DFT results

At the transition-state theory on optB88-vdW//r2SCAN+rVV10 level, the reaction O-H* + Ru(cymene)(chd) → O-Ru(cymene)(chd·H)* (Ru(cymene)(chd) = (1,3-cyclohexadiene)(p-cymene)ruthenium) at a full inhibitor layer of bis(dimethylamino)dimethylsilane (bound by SiMe2(NMe2)2 + H* → SiC4H12N* + C2H7N; 0.7 per nm²) on methylated amorphous SiO2 with 2.8 Si-CH3/nm² and 1.4 OH/nm² (model of SiOCH) (at a gas pressure of 10 Pa, in a 1.45 nm² simulation cell) (remark: not checked against measurements; from a constrained structure, not a true saddle; one patch of a glass that a learned potential made; the product can fall back, so it assumes a further step that takes 1 s; the slab may have a lower form; with estimated vibrations) shows a log10 of the net rate per site in s⁻¹, ignoring competing reactions (150 °C) of -11.9, a log10 of the net rate per site in s⁻¹, ignoring competing reactions (250 °C) of -10.3 and a log10 of the net rate per site in s⁻¹, ignoring competing reactions (350 °C) of -10.4.